DFT results

1. TiN(100) [Fm-3m]/BaMgF₄(010) [Cmc2₁]: r²SCAN+rVV10 (remark: this method failed a lab check: work of separation) interface separation energy 0.706 J/m2